{"formula": "*HN(CH3)2 → *N(CH3)2 + *H over Ru(0001)", "xc": "rev-vdW-DF2", "TS N···H distance (bond cleavage) [angstrom]": 1.58, "magnitude of the imaginary frequency at the transition state in the rigid-slab approximation [cm^-1]": 1176, "Q_ads^TS (Bader, net) [e]": -0.22, "zero-point energy correction to the forward activation energy [eV]": -0.29}
{"formula": "gaseous WI", "case": "name: tungsten monoiodide", "xc": "ωB97M-V//ωB97X-D3(BJ)", "W 5d contribution to the hole orbital after ionisation without geometry relaxation [%]": 70, "I 5p contribution to the hole orbital after ionisation without geometry relaxation [%]": 28, "√⟨r²⟩ of the orbital emptied upon vertical ionization [angstrom]": 1.8}
{"formula": "InGaZnO4 (R3m) containing 3.1×10²¹ cm⁻³ of Nb_Zn defects (25% of Zn sites)", "case": "crystal with Ga and Zn in separate layers, periodic array of neutral dopants, at the undoped r2SCAN lattice, no spin-orbit coupling", "xc": "r2SCAN", "remark": "not checked against measurements; one dopant per cell can't show mixed charge states", "free-electron-to-donor ratio n/N_D": 1}
{"formula": "bare TiN(100) versus amorphous SiO2 with 4.1 OH per nm²", "case": "initial uptake of (benzene)(1,3-cyclohexadiene)ruthenium after the inhibitor bis(dimethylamino)dimethylsilane (100 Pa; a full layer wherever it stays), precursor at 10 Pa", "xc": "transition-state theory on r²SCAN+rVV10 (no better than guessing on published processes)", "remark": "this method missed its lab check on sticking probabilities; first steps on ideal surfaces, not a film's selectivity; one patch of a glass that a learned potential made; the limits are for a further step that takes 1 s or no time; the slab has a lower form; this approach missed its lab check on selectivity; uptake on SiO2 is rough; uptake on TiN(100) is rough", "lower end of the estimated range of log10 of the TiN(100) versus SiO2 uptake-rate ratio at 150 °C": 6.1, "lower end of the estimated range of log10 of the TiN(100) versus SiO2 uptake-rate ratio at 250 °C": 5.0, "lower end of the estimated range of log10 of the TiN(100) versus SiO2 uptake-rate ratio at 350 °C": 17.7, "upper end of the estimated range of log10 of the TiN(100)-to-SiO2 uptake rate ratio at 150 °C": 10.6, "upper end of the estimated range of log10 of the TiN(100)-to-SiO2 uptake rate ratio at 250 °C": 11.3, "upper end of the estimated range of log10 of the TiN(100)-to-SiO2 uptake rate ratio at 350 °C": 25.3}
{"formula": "a-InGaZnO4 cooled at a rate of 3 × 10¹² K/s", "case": "H atom (of a hydroxyl; nearest O at 0.984 and 1.66 Å; its O has Zn at 1.95 Å (which has 4 O), In at 2.17 Å (4 O)) at interstitial H (charge -1; as a hydroxyl; nearest metals Ga at 2.5 Å, Zn at 2.5 Å, In at 2.6 Å, In at 2.6 Å and Zn at 3.3 Å)", "xc": "r2SCAN", "remark": "such values missed their lab check, which had only other elements; a learned potential made the glass; it may ionize in a larger cell; metals trap two of the electrons, and in HSE06 such forms are almost never as stable as charge +1", "²H quadrupolar coupling constant (C_Q) [MHz]": 0.228, "η_Q": 0.04}
{"formula": "Heusler InAu2Lu", "case": "r2SCAN structure", "xc": "LAK + Boltzmann transport with a constant mean free path", "remark": "not checked against measurements", "three-axis average of the transverse orbital MR at a field-mean free path product of 100 T nm [%]": 2.0, "three-axis average of the transverse orbital MR at a field-mean free path product of 1000 T nm [%]": 47, "orbital LMR at B × MFP = 100 T nm (mean of three axes) [%]": 1.5, "orbital LMR at B × MFP = 1000 T nm (mean of three axes) [%]": 22}
{"formula": "bare Si(100), with buckled dimers (p(2×2))", "case": "one impact of a neutral 5 eV H atom, incident along the normal, on a line that passes 1.79 Å from Si at the top and 0.84 Å from Si 1.4 Å below the top, slab at 0 K, depths below the host's highest atom, negative above it", "xc": "r²SCAN molecular dynamics", "remark": "the slab is thin for this impact; one trajectory, not a mean", "depth of the incident particle at 11.8 fs [angstrom]": 1.14, "depth of the incident particle at 13.8 fs [angstrom]": 1.59, "depth of the incident particle at 29.5 fs [angstrom]": 4.89, "depth of the incident particle at 31.3 fs [angstrom]": 4.72, "depth of the incident particle at 54 fs [angstrom]": 6.81, "depth of the incident particle at 78 fs [angstrom]": 9.77}
{"formula": "initially bare Si0.5Ge0.5(100), with buckled dimers (p(2×2)), after adsorbing 16.3 F per nm²", "case": "1.23 nm² cell", "xc": "r²SCAN+rVV10", "remark": "a rebuilt layer, which a real surface needn't reach; from a provisional projection; one random arrangement of the alloy", "mean Si–Ge back-bond ICOHP on the unmodified surface (bonds that stay intact, surface Si later lifted and bonded to 3 added F) [eV]": -5.33, "mean ICOHP of unbroken Si–Ge backbonds after surface modification (lifted surface Si bound to 3 added F) [eV]": -6.05}
{"formula": "gas-phase dissociation In(EtCp)Me2⁻ (rearranged) → InMe2 + EtCp⁻", "xc": "ωB97M-V//ωB97X-D3(BJ)", "remark": "not checked against measurements", "ΔE of dissociation at 0 K [eV]": 1.39}
{"formula": "Al2O3", "sg": "R-3c", "case": "corundum-type structure, in compression along [2-1-10], other stresses relaxed", "xc": "r2SCAN", "separation of the aluminum–oxygen neighbours most extended by the load at 10% applied compressive strain [angstrom]": 2.094, "separation of the aluminum–oxygen neighbours most extended by the load at 12% applied compressive strain [angstrom]": 2.180, "separation of the aluminum–oxygen neighbours most extended by the load at 13% applied compressive strain [angstrom]": 2.254, "separation of the aluminum–oxygen neighbours most extended by the load at 14% applied compressive strain [angstrom]": 2.470}
{"formula": "Ir in place of one Ru atom 1.3 Å below the Al-terminated RuAl(100) surface", "xc": "RPBE on rescaled rev-vdW-DF2 geometries", "remark": "the same calculation in rev-vdW-DF2 missed its lab check on pure metals; reference state: run without spin, though it may be magnetic", "E_seg (vs. equivalent site 4.3 Å deep, negative when this site is preferred) [eV]": 0.21}
{"formula": "amorphous In-Ga-Zn oxide (In:Ga:Zn = 5:1:6)", "case": "Ga atom (bonded to 4 O; 3.90 Å from the defect) at interstitial H (charge +1; as a hydroxyl; nearest metals Zn at 2.5 Å, Zn at 2.6 Å, In at 2.7 Å, In at 3.0 Å and Zn at 3.3 Å)", "xc": "LAK on r²SCAN geometries", "remark": "such values missed their lab check; a learned potential made the glass; the sign means little, as η is near 1", "⁷¹Ga C_Q [MHz]": 18.7}
{"formula": "the gas-phase dissociative electron attachment e⁻ + ZnMe(NHMe) → Zn(NHMe) + CH3⁻", "xc": "B2GP-PLYP-D3(BJ)//ωB97X-D3(BJ)", "remark": "not checked against measurements", "reaction threshold energy from thermochemistry at 0 K [eV]": 3.22}
{"formula": "bare CoSi2(111), ending in a Si-Co-Si trilayer", "case": "C atom (bonded to 2 H, N and C; one of 4 alike) of intact adsorbed Zr(NEtMe)4, coverage 0.91 per nm²", "xc": "r²SCAN ΔSCF on r²SCAN+rVV10 geometries", "remark": "its lab check passed, but had no case like this", "C 1s XPS peak position on a Fermi-referenced binding-energy scale calibrated with one measured line [eV]": 285.65}
{"formula": "gaseous GaI2", "case": "name: gallium diiodide", "xc": "r²SCAN-D4//ωB97X-D3(BJ)", "remark": "not checked against measurements; probably a little low, as the bonds to iodine come out too short", "E(neutral) − E(anion) with both at the neutral equilibrium geometry [eV]": 2.33, "anion VDE [eV]": 3.32}
{"formula": "*IrH(PF3) → *Ir(PF3) + *H over Ir(111)", "xc": "rev-vdW-DF2", "remark": "this method puts whole depositions too far uphill", "reaction energy for separately adsorbed reactants and products [eV]": 0.13}
{"formula": "gas-phase DEA reaction SiF2Cl + e⁻ → SiFCl⁻ + F", "xc": "ωB97M-V//ωB97X-D3(BJ)", "remark": "not checked against measurements", "reaction threshold energy from thermochemistry at 0 K [eV]": 3.73}
{"formula": "bilayer of MoSSe (Se-Mo-S from the bottom) on MoSe2 in AbA AcA stacking", "case": "sites lettered from the bottom, anions in capitals, strained to a common lattice", "xc": "LDA", "remark": "not checked against measurements", "total energy minus that of the AbA BaB stacking sequence [meV per unit cell]": 74.55, "van der Waals gap (distance between facing atomic planes) [angstrom]": 3.761, "electrostatic potential of the top vacuum region relative to the bottom one [mV]": -710.6}
{"formula": "water-induced Ta–N bond breaking at an oxidized tantalum nitride surface under aqueous conditions (cluster model: TaO(OH)2-NHTaO(OH)2)", "case": "3 further explicit waters, in pure water, hydrolysis", "xc": "r²SCAN-D4/SMD//B3LYP-D4", "remark": "this method missed its lab check; the metal has fewer neighbors than in many solids, so may react far more easily than its film; the metal may hold too few waters; ωB97M-V's barriers on metals are below measured ones; forms with a further bridge, which can be much lower, were left out", "Gibbs free energy of activation ΔG‡ at 25 °C for the greatest climb from the reactants or any previously reached minimum [kJ/mol]": 41.8, "per-bond log10 TST rate (rate in s⁻¹) in water alone at T = 25 °C": 5.5}
{"formula": "MoOCl4 on β-Mo2N(001) with both Mo and N atoms in the terminating layer", "xc": "rev-vdW-DF2", "remark": "some starts fell apart, so it may be short-lived", "adsorption zero-point energy difference, adsorbed minus free state [eV]": 0.03, "net charge of the adsorbed species by Bader analysis [e]": -1.47, "change in work function due to adsorption of one adsorbate per 1.08 nm² [eV]": 1.40, "highest harmonic vibrational frequency of the adsorbate [cm^-1]": 670}
{"formula": "SiCl2 adsorbed on Si-terminated hexagonal MoSi2(10-11)", "xc": "rev-vdW-DF2", "remark": "this method missed its lab check on binding energies; some starts fell apart, so it may be short-lived", "ΔG_ads (harmonic approximation, 200 °C, 10 Pa) [eV]": -1.07, "ΔG_ads (harmonic approximation, 300 °C, 10 Pa) [eV]": -0.81, "ΔG_ads (harmonic approximation, 400 °C, 10 Pa) [eV]": -0.55}
{"formula": "clean Cu(100) single-crystal surface", "case": "ordered monolayer of the phosphonic acid C18H39O3P (R-PO(OH)2 → RPO3* + H2, R = octadecyl)", "xc": "r²SCAN+rVV10 on rev-vdW-DF2 geometries", "remark": "not checked against measurements; a small difference, which magnifies errors", "ΔE_rxn per additional molecule for a coverage change from 3.94 to 4.51 nm⁻² (exothermic if negative) [eV]": -1.1, "ΔE_rxn per additional molecule for a coverage change from 4.51 to 5.26 nm⁻² (exothermic if negative) [eV]": 1.2}
{"formula": "L21 InPt2Sc", "case": "r2SCAN structure", "xc": "r²SCAN + spin-orbit coupling + Boltzmann transport with a constant mean free path", "remark": "the same calculation in r2SCAN missed its lab check; the lattice has imaginary phonons at 295 K in one or more functionals", "ordinary low-field Hall coefficient R_H at 295 K (negative for electrons) [×10⁻¹⁰ m³/C]": 0.214}
{"formula": "reaction Sc(CH3)Cp2* + H* → ScCp2* + CH4* on Al/Sc-terminated Al3Sc(111)", "xc": "rev-vdW-DF2", "remark": "the barrier may be far too high, as the path may not begin at the reactant's lowest pose", "TS Sc···C distance (bond cleavage) [angstrom]": 2.41, "TS C···H distance (bond formation) [angstrom]": 1.66, "magnitude of the imaginary frequency at the transition state in the rigid-slab approximation [cm^-1]": 1107, "Q_ads^TS (Bader, net) [e]": -0.39, "zero-point energy correction to the forward activation energy [eV]": -0.02}
{"formula": "the gas-phase ligand exchange ScCl3 + SiH2I2 → ScCl2I + SiH2ClI", "xc": "ωB97X-D3(BJ)", "Δ‡S at 298 K and 1 bar (singlet PES, referenced to separated reactants) [J/(mol K)]": -171.4, "ΔZPVE from the separated reactants to the singlet TS [kJ/mol]": 3.2}
{"formula": "0.5 ML O(3-fold hollow)/Mo(110)-(2×1)", "case": "reacted GaEt3 (split into C4H10Ga (on O) and C2H5 (on Mo)), coverage 0.89 per nm²", "xc": "r²SCAN on r²SCAN+rVV10 geometries", "remark": "other products may be lower", "Φ_(surface+adsorbate) [eV]": 4.18}
{"formula": "O dangling bond (backed by one Si) near the interface of SiO2 on the polar faces of 4H-SiC", "case": "3.3 Å into the amorphous SiO2 from interface 1, the Si face, (0001), of 4H-SiC against SiO2, total charge 0, reaction: O-H + H′2 → O-H′ + HH′", "xc": "HSE06", "remark": "one path at one site in one model; this method missed its lab check", "initial-state energy relative to the isolated neutral passivated site and gas-phase H2 [eV]": 0.18, "transition-state energy E_TS referenced to the isolated neutral passivated dangling bond and H2(g) [eV]": 3.30, "ΔE of the final state (reference: passivated site alone at q = 0 and free H2) [eV]": 0.12}
{"formula": "Ge", "sg": "Fd-3m", "case": "substitutional As on the Ge site at the (111) extrinsic stacking fault, charge 0, with its carrier, as in a heavily doped crystal", "xc": "r²SCAN (VASP)", "remark": "not checked against measurements", "segregation energy at the site closest to the fault plane (negative = bound) [eV]": -0.004, "minimum segregation energy among sites near the fault, negative if attractive [eV]": -0.036}
{"formula": "dissociation of adsorbed CH3NHCH2 into adsorbed CH3NHCH and an adsorbed H atom on Si-terminated MnP-type RhSi(011) (axes b < a < c)", "xc": "RPBE//rev-vdW-DF2", "remark": "not checked against measurements", "reaction energy for separately adsorbed reactants and products [eV]": 0.19}
{"formula": "Ga(NMe2)3 adsorbed on bare bixbyite In2O3(111)", "case": "coverage 0.56 per nm², intact", "xc": "r²SCAN+rVV10", "remark": "not checked against measurements; the gap nearly closes, so it's sensitive to the cell and method; counts from the monomer, though the vapour can be largely dimers", "E_ad (negative values indicate attraction to the surface) [eV]": -3.56}
{"formula": "aqueous cleavage of the Si-F bond of Si(SiH3)3-F (a cluster model of silicon after a halogen's etch) by water (helped by F⁻)", "case": "3 further explicit waters, etchant at 1 mol/L, associative path", "xc": "ωB97M-V/SMD//B3LYP-D4", "remark": "this method missed its lab check", "activation free energy at 25 °C (largest rise from the reactants or any earlier minimum, on or off the pathway) [kJ/mol]": 55.5, "base-10 logarithm of the per-bond Eyring rate in s⁻¹ at 25 °C and an etchant concentration of 1 mol L⁻¹": 3.1, "log10 k_Eyring (second order, per bond, k in L mol⁻¹ s⁻¹, dilute limit, 25 °C)": 3.5}
{"formula": "amorphous InGaZnO_x (In/Ga/Zn molar ratio 1/2/1)", "case": "O atom (bonded to 3 In and 1 Ga; to 2 In and 1 Ga without the defect; 2.60 Å from the defect) at an O vacancy (charge 0; the missing O was bonded to 1 In and 2 Ga; nearest metals In at 1.6 Å, Ga at 1.7 Å, Ga at 2.9 Å, In at 3.1 Å and Zn at 3.4 Å)", "xc": "LAK on r²SCAN geometries", "remark": "such values missed their lab check; a learned potential made the glass; includes a lasting rearrangement of the glass", "oxygen-17 quadrupolar coupling C_Q [MHz]": -1.94}